First-principles data

- cubic Al8SbAs7 (F-43m), aluminum-site gallium (GaAl), ordered alloy, 16e site, 3 As + 1 Sb neighbours at a mean 2.49 Å: r²SCAN Bader charge of the Ga atom (defect charge 0) 0.68 e
- GaN(0001) at θ(Cl) = 0.75 ML with respect to top-layer Ga, top Ga atom (originally bonded to 3 N and 2 Cl) carrying 1 CH3COO (the surface has 1 Cl fewer), 1.05 nm² surface cell: r2SCAN+rVV10 (remark: the polar slab has an unscreened field) Bader charge of the Ga atom 1.75 e, total Bader charge of the ligands -0.65 e, outward displacement of the Ga atom -0.16 Å, length of the Ga atom's shortest bond to the surface 1.92 Å, number of the Ga atom's remaining bonds to the surface 3